According to DFT-PBEsol, a neutral Fe vacancy (site 2 of 2) in hexagonal LaFe in P63/mmc (periodic cell with 32 atoms) has an electronic density of states near the Fermi level (within about 0.4 eV) of 1.272 states/eV per atom, a spin polarisation in the vicinity of the Fermi level of -9.42 % and a maximum atom-resolved spin moment of 1.403 μB.

At the PET-MAD-S 1.6 (machine-learned potential) level, monoclinic SiC3N4 in Pm shows a speed of sound (shear waves, polycrystal) of 7.928 km/s and a Debye temperature from elastic constants of 1334 K.

At the rev-vdW-DF2 level, monoclinic Li2H6S3O in Cm (remark: doubtful) shows a hole effective mass (harmonic mean over directions) of 2.017 m₀.

According to BLYP, neutral antisite Se on the Te sublattice in orthorhombic Hg3SSeTe in Imm2 (30-atom host supercell, chemical potentials taken from the elemental phases) (remark: doubtful: it includes the strain energy of another functional's geometry) has a formation enthalpy of -0.58 eV.